Simulation summary

a-SiO$_{2}$ with a surface OH coverage of 4.1 per nm², H2 adsorbed on a full inhibitor layer of hexamethyldisilazane (bound by SiMe3(NHSiMe3) + H* → SiC3H9* + SiC3H11N; 2.8 per nm²), 1.45 nm² cell
functional: rev-vdW-DF2//r2SCAN+rVV10
remark: r2SCAN+rVV10 missed its lab check on layers' densities and losses; one patch of a glass that a learned potential made; the slab has a lower form
E$_{ads}$ of the molecule (negative = bound): -0.03 eV